Calculations on zinc-blende CdTe ([110] axis strained by +2.4%, remaining dimensions unchanged) with PET-OMat-S+D3(BJ) (machine-learned potential) yield a strain energy of 3.554 meV per atom and a stress along the uniaxial loading direction (positive for tension) of 1.393 GPa. With PET-OMAD-S+D3(BJ) (machine-learned potential), we obtain for Mo4S3Se4Te (#8) ([100] axis strained by +3%, remaining dimensions unchanged) a strain energy of 4.025 meV per atom and a stress along the uniaxial loading direction (positive for tension) of 2.119 GPa. With GGA-PBEsol, we obtain for wurtzite GaN (#186) (biaxially strained by +1.2% in the (11-20) plane) a strain energy of 3.244 meV per atom. With GGA-PBEsol, we obtain for AlN4Sc2Y (#10) (-4.5% strain applied along the [010] axis) a strain energy of 27.25 meV per atom and a stress along the uniaxial loading direction (positive for tension) of -17.27 GPa.